Crystal	Theory	Remark	Spin moment per Dy atom [Bohr magnetons]	observed
hcp dysprosium	vdW-DF2	4f moments left out	0.00	ordered moment = 9.5 μB (for Dy, same in ferromagnetic and helical states, neutron diffraction)